TiMn2CdO6 (R3)
functional: r²SCAN+U
effective density of valence states at 300 K: 1.6e+20 per cm³
distance to the next valence band of its spin: 0.34 eV
distance to the valence top of the other spin: 1.47 eV

MnCs2Cl5 (I4mm)
functional: r²SCAN+U+rVV10
effective density of valence states at 300 K: 3.8e+19 per cm³
distance to the next valence band of its spin: 0.53 eV
distance to the valence top of the other spin: 0.64 eV

CsCdPuTe3 (Cmcm)
functional: r²SCAN+rVV10
effective density of valence states at 300 K: 8.1e+18 per cm³
distance to the next valence band of its spin: 0.18 eV
distance to the valence top of the other spin: 0.64 eV

K3Li2RuF9 (P-3m1)
functional: r2SCAN
effective density of valence states at 300 K: 1.4e+21 per cm³
distance to the next valence band of its spin: 1.46 eV
distance to the valence top of the other spin: 0.74 eV

MnKF6 (P-1)
functional: r²SCAN+U
effective density of valence states at 300 K: 6.2e+20 per cm³
distance to the next valence band of its spin: 0.10 eV
distance to the valence top of the other spin: 0.33 eV

Cu2NaTeCl8 (P-1)
functional: r²SCAN+rVV10
effective density of valence states at 300 K: 5.1e+19 per cm³
distance to the next valence band of its spin: 0.28 eV
distance to the valence top of the other spin: 0.37 eV

EuLiO2 (Pnma)
functional: r2SCAN
effective density of valence states at 300 K: 4.4e+19 per cm³
distance to the next valence band of its spin: 0.03 eV
distance to the valence top of the other spin: 1.37 eV

Ir2Na3O6 (R-3)
functional: r2SCAN
effective density of valence states at 300 K: 1e+20 per cm³
distance to the next valence band of its spin: 0.00 eV
distance to the valence top of the other spin: 0.07 eV